Crystal	Space group	Theory	Number of 4p electrons per rubidium atom in filled states	Centre of gravity of the occupied Rb 4p states with respect to the top of the valence band [eV]	Number of 6s electrons per lead atom in filled states	Centre of gravity of the occupied Pb 6s states with respect to the top of the valence band [eV]	Number of 6p electrons per lead atom in filled states	Number of 5d electrons per cerium atom in filled states
RbPb2CeCl8	P2/m	r2SCAN+U	6.0	-9.89	2.0	-7.11	1.2	1.5